TaWGe2Si2 (P4/mmm, tetragonal), point defect Ge_W×, 24-atom cell, chemical potentials of the pure elements by PET-MAD-S 1.6 (machine-learned potential) => formation enthalpy 4.16 eV
double perovskite Sr2CoNbO6 (Fm-3m, cubic), point defect O_i×, 40-atom cell, chemical potentials of the pure elements by GGA-PBEsol => formation enthalpy 1.80 eV
double perovskite CaHe2ZrF6, point defect V_He×, 40-atom cell, chemical potentials of the pure elements by GGA-PBEsol => formation enthalpy -0.02 eV
Hg3ZnS4 (P-43m), neutral S interstitial, 32-atom cell, from the pure elements by PET-OMat-S (machine-learned potential) => formation enthalpy 1.46 eV
In3AlN3P (P3m1, trigonal), point defect N_i×, 32-atom cell, chemical potentials of the pure elements by MACE-MPA-0 (machine-learned potential) => formation enthalpy 1.05 eV
Y3Au2Ag3 (P31m, trigonal), point defect C_i×, 24-atom cell, chemical potentials of the pure elements by MACE-MPA-0 (machine-learned potential) => formation enthalpy 2.04 eV
ordered Sc0.375In0.375Ga0.25N (C2/m, monoclinic), point defect Ga_In× (site 2 of 2), 48-atom cell, chemical potentials of the pure elements by N12 (remark: doubtful: it includes the strain energy of another functional's geometry) => formation enthalpy -0.71 eV
Hf6NbC7 (R-3m, rhombohedral), point defect V_C× (site 4 of 4), 42-atom cell, chemical potentials of the pure elements by r²SCAN => formation enthalpy 1.46 eV
Sr2Ni4AlGe3 (P-4m2, tetragonal), point defect Al_Ni× (site 2 of 3), 30-atom cell, chemical potentials of the pure elements by HSE06 (remark: doubtful: it includes the strain energy of another functional's geometry) => formation enthalpy -0.14 eV
Hf3Ti2VN6 (P3m1, trigonal), point defect Vac_Ti× (site 2 of 2), 48-atom cell, chemical potentials of the pure elements by HSE06 (remark: doubtful: it includes the strain energy of another functional's geometry) => formation enthalpy 2.80 eV
Hf2TaPt9 (P4/mmm, tetragonal), point defect V_Pt× (site 2 of 4), 24-atom cell, chemical potentials of the pure elements by r²SCAN => formation enthalpy 1.91 eV
HfCoPtIn (R3m, rhombohedral), point defect V_In×, 32-atom cell, chemical potentials of the pure elements by r²SCAN (remark: doubtful: it includes the strain energy of another functional's geometry) => formation enthalpy 3.02 eV
ZrPd3 (I4/mmm, tetragonal), point defect V_Pd× (site 2 of 2), supercell size: 32 atoms, chemical potential limit: Zr-rich by HSE06 (remark: doubtful: it includes the strain energy of another functional's geometry) => formation enthalpy 1.17 eV
La4Ni3Sb8 (Fmm2, orthorhombic), point defect V_Ni× (site 1 of 2), 30-atom cell, chemical potentials of the pure elements by r²SCAN => formation enthalpy 0.31 eV
La2CoZnBi (P4/mmm), neutral Bi-on-Co antisite, 30-atom cell, from the pure elements by r²SCAN => formation enthalpy 2.15 eV
Ir2Zn2B (P4/mbm), neutral Zn vacancy, 40-atom cell, from the pure elements by PET-OMat-S (machine-learned potential) => formation enthalpy 0.96 eV